| Formula | Symmetry | System | Theory | Remark | Surface formation energy [J/m2] |
|---|---|---|---|---|---|
| Au5In | P2/m | (110) surface, 5.7 Å film | DFT-PBEsol | doubtful: the cells may differ in a second way, such as a distortion that only some of them made, so their differences needn't come from the stated change | 0.86 |
| AlZn2Pt5(100) | Pbam, orthorhombic | 5.4 Å film | DFT-PBEsol | - | 2.06 |
| FeSc5(100) | C2/m, monoclinic | 15.3 Å film | MACE-MPA-0 (machine-learned potential) | - | 0.83 |
| LaTiAlGe2 | I-4m2 | (100) surface, 4.1 Å film | DFT-PBEsol | - | 1.43 |
| Ag2BaGeS4(001) | I222, orthorhombic | 15.9 Å film | DFT (LDA) | doubtful: it includes the strain energy of another functional's geometry | 0.44 |
| barium nickel fluoride(010) | Cmc21, orthorhombic | 21.6 Å film | DFT (r2SCAN) | - | 0.36 |
| Zn8Pd(100) | I4/mmm, tetragonal | 8.1 Å film | r2SCAN+SOC | doubtful: it includes the strain energy of another functional's geometry | 1.04 |
| BeZn3S4 | I-42m | (100) surface, 7.8 Å film | hybrid DFT (HSE06) | - | 1.38 |
| ScAu3 | Pmmn | (100) surface, 9.6 Å film | DFT-PBEsol | - | 1.25 |
| Ag4Au(110) | I4/m, tetragonal | 4.5 Å film | PET-MAD-S 1.6 (machine-learned potential) | - | 1.13 |
| Pd2Eu5(001) | C2/c, monoclinic | 3.8 Å film | PET-OMat-S (machine-learned potential) | - | 0.59 |
| UIr3 | Pm-3m | (111) surface, 6.9 Å film | DFT-PBEsol | - | 2.45 |